Cd2Zn3S4Se (No. 44) by PBEsol -> lowest ω_opt(Γ) (< 0 if imaginary) 42.36 cm^-1
MnHgSeTe (No. 156) by PET-OMat-S (machine-learned potential) (remark: not the ground state) -> lowest ω_opt(Γ) (< 0 if imaginary) 18.45 cm^-1
SnGeSTe (No. 160) by MACE-MPA-0 (machine-learned potential) -> lowest ω_opt(Γ) (< 0 if imaginary) 58.21 cm^-1
Ba3SrN4I2 (No. 1) by PBEsol -> lowest ω_opt(Γ) (< 0 if imaginary) 57.52 cm^-1
CsNaOsO4 (No. 82), -1% biaxial strain in the (100) plane by PBEsol -> lowest ω_opt(Γ) (< 0 if imaginary) 70.76 cm^-1
alpha-platinum(IV) oxide (No. 164) by r²SCAN+D3(BJ) -> lowest ω_opt(Γ) (< 0 if imaginary) 520.9 cm^-1, κ_l,avg (300 K) 286.7 W/(m·K), κ_ph(300 K) perpendicular to the c axis 427.3 W/(m·K), c-axis lattice thermal conductivity at 300 K 5.426 W/(m·K), directionally averaged lattice thermal conductivity at 300 K without isotope scattering 307.6 W/(m·K)
TaTe4 (P4/mcc), +0.8% uniaxial strain along [001] by optB88-vdW -> lowest ω_opt(Γ) (< 0 if imaginary) 41.56 cm^-1
KBaAs (F-43m) by r2SCAN -> lowest ω_opt(Γ) (< 0 if imaginary) 104.7 cm^-1, κ_l,avg (300 K) 3.022 W/(m·K), directionally averaged lattice thermal conductivity at 300 K without isotope scattering 3.030 W/(m·K)
YSc2InN4 (No. 123) by SOGGA -> lowest ω_opt(Γ) (< 0 if imaginary) -74.06 cm^-1
10H-zinc(II) sulfide (No. 186), +1.5% biaxial strain in the (11-20) plane, other dimensions held by PBEsol -> lowest ω_opt(Γ) (< 0 if imaginary) 27.35 cm^-1, orientationally averaged electronic relative permittivity ε_r,∞ 6.099, isotropically averaged refractive index n(λ → ∞) 2.470; vs expt.: unstrained ZnS (phase not stated): electronic permittivity = 5.07 (square of refractive index, labelled sodium D line); unstrained ZnS (β, F-43m): refractive index = 2.4
YAlF6 (No. 225), on the lattice of YGaF6 by PBEsol -> lowest ω_opt(Γ) (< 0 if imaginary) 85.27 cm^-1, orientationally averaged electronic relative permittivity ε_r,∞ 1.960, isotropically averaged refractive index n(λ → ∞) 1.400, birefringence (n_e − n_o) 0.000
TiRh3In2 (No. 123) by MACE-MPA-0 (machine-learned potential) -> lowest ω_opt(Γ) (< 0 if imaginary) 71.89 cm^-1
hafnium molybdate (HfMo2O8) (No. 164), -3.6% biaxial strain in the (0001) plane, other dimensions held by vdW-DF2 -> lowest ω_opt(Γ) (< 0 if imaginary) -64.18 cm^-1
WVTe4 (No. 187) by r²SCAN+rVV10 -> lowest ω_opt(Γ) (< 0 if imaginary) 21.97 cm^-1
HfCuSn (No. 186), +2% uniaxial strain along [1-100], other dimensions held by PBEsol -> lowest ω_opt(Γ) (< 0 if imaginary) 91.06 cm^-1
SrSnCl6 (No. 225) by HSE06 -> lowest ω_opt(Γ) (< 0 if imaginary) -44.05 cm^-1
Ta4Rh4Ga2BiSb (No. 82) by B3LYP -> lowest ω_opt(Γ) (< 0 if imaginary) 89.19 cm^-1
Cd3Zn2S4Se (No. 160), -0.5% uniaxial strain along [11-20] by HSE06 -> lowest ω_opt(Γ) (< 0 if imaginary) 29.17 cm^-1
In2Al2PAs3 (No. 115) by r2SCAN -> lowest ω_opt(Γ) (< 0 if imaginary) 59.40 cm^-1
Ru2GaP (No. 123) by PBEsol -> lowest ω_opt(Γ) (< 0 if imaginary) 114.1 cm^-1, ρ_ph(300 K) in the ab plane 5.559 micro-ohm cm, phonon-limited resistivity along the c axis at 300 K 8.559 micro-ohm cm, electron-phonon coupling constant λ 0.238, electronic MFP λ_e (T = 300 K) 21.29 nm
enargite-type copper(I) tetrathiophosphate by r2SCAN -> lowest ω_opt(Γ) (< 0 if imaginary) 67.97 cm^-1, orientationally averaged electronic relative permittivity ε_r,∞ 8.653, isotropically averaged refractive index n(λ → ∞) 2.942
Hg3STe2 (No. 44) by PBEsol -> lowest ω_opt(Γ) (< 0 if imaginary) 20.62 cm^-1
Y2Fe4SnSi3 (No. 38) by PBEsol (remark: doubtful: it relaxed to a cell whose proportions differ from the given one's by over 8%) -> lowest ω_opt(Γ) (< 0 if imaginary) 95.46 cm^-1
GeNb3C3Sn (R3m) by HSE06 -> lowest ω_opt(Γ) (< 0 if imaginary) -40.21 cm^-1